First-principles data

Si₃H₈* → SiH₃SiH₂SiH₂* + H* on Si-terminated IrSi(011) (b < a < c) with 8.9 Cl nm⁻² preadsorbed, slab cell with a surface area of 1.57 nm² by harmonic transition-state theory on RPBE//rev-vdW-DF2 (remark: the saddle has no imaginary mode on a rigid slab; DFT didn't follow the whole path; the reactant is unbound in this method, so this means little) → log10 kf(200 °C) in s⁻¹ -1.8, log10 kf(300 °C) in s⁻¹ 0.3, log10 kf(400 °C) in s⁻¹ 1.8
CH₃CH₂I* → CH₂CH₂I* + H* on Rh(111) with 2.5 Me-amd per nm², 1.57 nm² cell, Me-amd: N,N'-dimethylacetamidinate by harmonic transition-state theory on optB88-vdW//rev-vdW-DF2 (remark: the same calculation in rev-vdW-DF2 missed its lab check on clean surfaces' barriers; may be too fast, as any rise to the separated fragments isn't counted; a reactant or product has no intact minimum) → log10 kf(200 °C) in s⁻¹ 3.6, log10 kf(300 °C) in s⁻¹ 5.1, log10 kf(400 °C) in s⁻¹ 6.3, base-10 logarithm of the reaction probability per incident gas molecule at 300 °C, if not blocked by the layer -1.7